Computed values

BaAu9Zn3 (space group C2/m)
functional: r2SCAN
imaginary part of the interband dielectric function at 3 eV: 6.1
imaginary part of the interband dielectric function at 5 eV: 5.1

Sc5As4P (space group I4/m)
functional: r2SCAN
imaginary part of the interband dielectric function at 3 eV: 12
imaginary part of the interband dielectric function at 5 eV: 8.5

Zr7Bi (space group Fm-3m)
functional: r2SCAN
imaginary part of the interband dielectric function at 3 eV: 16
imaginary part of the interband dielectric function at 5 eV: 8.4

LaMg5Sn2 (space group Immm)
functional: r2SCAN
imaginary part of the interband dielectric function at 0.5 eV: 56
imaginary part of the interband dielectric function at 0.75 eV: 49
imaginary part of the interband dielectric function at 1 eV: 37
imaginary part of the interband dielectric function at 1.25 eV: 33
imaginary part of the interband dielectric function at 1.5 eV: 26
imaginary part of the interband dielectric function at 2 eV: 20

Sc2HfNi (space group Cmcm)
functional: r2SCAN
imaginary part of the interband dielectric function at 0.5 eV: 58
imaginary part of the interband dielectric function at 0.75 eV: 46
imaginary part of the interband dielectric function at 1 eV: 32
imaginary part of the interband dielectric function at 1.25 eV: 25
imaginary part of the interband dielectric function at 1.5 eV: 24
imaginary part of the interband dielectric function at 2 eV: 17

YHfCo2 (space group P4/mmm)
functional: r2SCAN
imaginary part of the interband dielectric function at 0.5 eV: 32
imaginary part of the interband dielectric function at 0.75 eV: 10
imaginary part of the interband dielectric function at 1 eV: 6.5
imaginary part of the interband dielectric function at 1.25 eV: 7.3
imaginary part of the interband dielectric function at 1.5 eV: 12
imaginary part of the interband dielectric function at 2 eV: 17

Y4CuAl12 (space group Im-3m)
functional: r2SCAN
imaginary part of the interband dielectric function at 0.5 eV: 79
imaginary part of the interband dielectric function at 0.75 eV: 52
imaginary part of the interband dielectric function at 1 eV: 42
imaginary part of the interband dielectric function at 1.25 eV: 29
imaginary part of the interband dielectric function at 1.5 eV: 30
imaginary part of the interband dielectric function at 2 eV: 28

Nb4NiRh4 (space group I4/mmm)
functional: r2SCAN
imaginary part of the interband dielectric function at 0.5 eV: 86
imaginary part of the interband dielectric function at 0.75 eV: 58
imaginary part of the interband dielectric function at 1 eV: 43
imaginary part of the interband dielectric function at 1.25 eV: 38
imaginary part of the interband dielectric function at 1.5 eV: 38
imaginary part of the interband dielectric function at 2 eV: 36

CeAu2Cd (space group Fm-3m)
functional: r2SCAN
imaginary part of the interband dielectric function at 3 eV: 9.3
imaginary part of the interband dielectric function at 5 eV: 5.7

Zr2IrPt5 (space group Pbam)
functional: r2SCAN
imaginary part of the interband dielectric function at 3 eV: 30
imaginary part of the interband dielectric function at 5 eV: 11

LaSbS (space group P4/nmm)
functional: r²SCAN+rVV10
imaginary part of the interband dielectric function at 0.5 eV: 0.46
imaginary part of the interband dielectric function at 0.75 eV: 1.0
imaginary part of the interband dielectric function at 1 eV: 7.6
imaginary part of the interband dielectric function at 1.25 eV: 13
imaginary part of the interband dielectric function at 1.5 eV: 6.5
imaginary part of the interband dielectric function at 2 eV: 4.6

AgAuF (space group P3m1)
functional: r2SCAN
imaginary part of the interband dielectric function at 0.5 eV: 0.00
imaginary part of the interband dielectric function at 0.75 eV: 0.00
imaginary part of the interband dielectric function at 1 eV: 0.00
imaginary part of the interband dielectric function at 1.25 eV: 0.03
imaginary part of the interband dielectric function at 1.5 eV: 1.4
imaginary part of the interband dielectric function at 2 eV: 6.0

GdYbAg2 (space group Fm-3m)
functional: r2SCAN
imaginary part of the interband dielectric function at 0.5 eV: 77
imaginary part of the interband dielectric function at 0.75 eV: 44
imaginary part of the interband dielectric function at 1 eV: 22
imaginary part of the interband dielectric function at 1.25 eV: 17
imaginary part of the interband dielectric function at 1.5 eV: 12
imaginary part of the interband dielectric function at 2 eV: 5.9

SrW2Si2C (space group P4/mmm)
functional: r2SCAN
imaginary part of the interband dielectric function at 3 eV: 13
imaginary part of the interband dielectric function at 5 eV: 9.2

AgAl7 (space group Fmmm)
functional: r2SCAN
imaginary part of the interband dielectric function at 3 eV: 9.9
imaginary part of the interband dielectric function at 5 eV: 2.0

Ag2Au3S3 (space group C2)
functional: r²SCAN+rVV10
imaginary part of the interband dielectric function at 3 eV: 7.0
imaginary part of the interband dielectric function at 5 eV: 7.4

Au5Zn (space group Cmmm)
functional: r2SCAN
imaginary part of the interband dielectric function at 3 eV: 8.2
imaginary part of the interband dielectric function at 5 eV: 4.6

Zr6C4As (space group Cmcm)
functional: r2SCAN
imaginary part of the interband dielectric function at 3 eV: 13
imaginary part of the interband dielectric function at 5 eV: 9.4

Ca5PdIn4 (space group P4/mmm)
functional: r2SCAN
imaginary part of the interband dielectric function at 3 eV: 7.2
imaginary part of the interband dielectric function at 5 eV: 4.8

Mg3Ag2Zn2Ga4 (space group P-3m1)
functional: r2SCAN
imaginary part of the interband dielectric function at 0.5 eV: 99
imaginary part of the interband dielectric function at 0.75 eV: 58
imaginary part of the interband dielectric function at 1 eV: 34
imaginary part of the interband dielectric function at 1.25 eV: 29
imaginary part of the interband dielectric function at 1.5 eV: 25
imaginary part of the interband dielectric function at 2 eV: 27

La3NiC4 (space group C2/m)
functional: r2SCAN
imaginary part of the interband dielectric function at 0.5 eV: 35
imaginary part of the interband dielectric function at 0.75 eV: 41
imaginary part of the interband dielectric function at 1 eV: 36
imaginary part of the interband dielectric function at 1.25 eV: 26
imaginary part of the interband dielectric function at 1.5 eV: 18
imaginary part of the interband dielectric function at 2 eV: 9.2

Ag4Au2In3 (space group P-1)
functional: r2SCAN
imaginary part of the interband dielectric function at 0.5 eV: 86
imaginary part of the interband dielectric function at 0.75 eV: 54
imaginary part of the interband dielectric function at 1 eV: 40
imaginary part of the interband dielectric function at 1.25 eV: 28
imaginary part of the interband dielectric function at 1.5 eV: 23
imaginary part of the interband dielectric function at 2 eV: 16

Co2RhTe6 (space group C2/m)
functional: r2SCAN
imaginary part of the interband dielectric function at 3 eV: 19
imaginary part of the interband dielectric function at 5 eV: 5.5

La4Ir2Sn (space group Cmcm)
functional: r2SCAN
imaginary part of the interband dielectric function at 0.5 eV: 46
imaginary part of the interband dielectric function at 0.75 eV: 22
imaginary part of the interband dielectric function at 1 eV: 27
imaginary part of the interband dielectric function at 1.25 eV: 25
imaginary part of the interband dielectric function at 1.5 eV: 25
imaginary part of the interband dielectric function at 2 eV: 16